Calculated properties

CsYCdCl6 [P312], on the lattice of CsScCdCl6 by AM05 → computed smallest direct gap 4.347 eV